Calculated properties

1. ZrTi3O8 in C222, +1.2% biaxial strain in the (100) plane: rigid-ion Morse (force field) elastic strain energy 2.973 meV/atom, average of the two in-plane principal stresses (tension taken as positive) 3.225 GPa
2. AgGaSeTe, sheet: WC D(E) averaged from about 0.2 eV below to about 0.2 eV above EF 0.927 states/eV per atom